First-principles data

Ta<sub>2</sub>Ni<sub>9</sub>Ga (P4/mmm, no. 123) / r²SCAN / L*: 82 / a*: 1 / b* (CIELAB color): 0.00 / CIELAB chroma C*: 1
Hf<sub>4</sub>MnRu<sub>3</sub> (P4/mmm, no. 123) / r²SCAN / L*: 77 / a*: 0.00 / b* (CIELAB color): 0.00 / CIELAB chroma C*: 0.00